Calculated properties

* Mo (molybdenum) (Im-3m), ordered alloy formed by replacing 1 out of every 16 Mo atoms with W, Mo15W cell in Pm-3m, no net charge, uniaxial-stress tension in [100], other stress components zero: RPBE (remark: not checked against measurements; earlier instabilities weren't tested; too small to tell from the k-mesh's error) solute-induced relative change in the host's ideal strength in tension -0.3 %